Computed values

[r2SCAN] IrZn6 (Fm-3m): g(EF) = 0.30 per eV per atom
[r2SCAN] La3CoAl3Ge2 (P-62m): electric field gradient (EFG) Vzz at germanium nuclei = -13.2 ×10²¹ V/m², EFG asymmetry (Ge) = 0.00, modulus of the germanium nuclear quadrupole coupling e²Qq/h = 62.7 MHz, frequency of the uppermost Ge NQR line = 10.5 MHz
[r2SCAN] TbCo3B2 (P6/mmm): g(EF) = 0.32 per eV per atom
[r2SCAN] SrAg2BSe4 (I222): resistivity × MFP, worst axis = 42.0 ×10⁻¹⁶ Ω m²
[r2SCAN] Zr4IrPd (P4/mcc): Drude plasma energy ħΩ_p = 2.48 eV, Fermi-surface rms average of vF = 2.11 ×10⁵ m/s, λ × ρ0 = 18.8 ×10⁻¹⁶ Ω m², minimum plasma frequency = 2.35 eV, maximum plasma energy ħω_p = 2.72 eV, ρλ product along the best axis = 16.8 ×10⁻¹⁶ Ω m²
[r2SCAN] V3C (Pmmn): elastic constant C44 = 109 GPa, elastic constant C55 = 82.2 GPa, elastic constant C66 = 107 GPa
[r²SCAN+rVV10] Cs2BaCu2Cl6 (C2/m): ⟨V_Bader⟩(Cs) = 40.2 Å^3, ⟨V_Bader⟩(Ba) = 27.1 Å^3, ⟨V_Bader⟩(Cu) = 15.7 Å^3, ⟨V_Bader⟩(Cl) = 34.5 Å^3
[r²SCAN+rVV10 shifted to the HSE06 gap] K5CaTaP4 (Cc): static refractive index n(0) = 2.37, clamped-ion dielectric permittivity ε(∞) = 5.63, refractive index n (λ = 589 nm) = 2.78, double refraction at long wavelengths = 0.064, optical birefringence at 589 nm = 0.110, direct absorption onset at α = 1 μm⁻¹ = 2.22 eV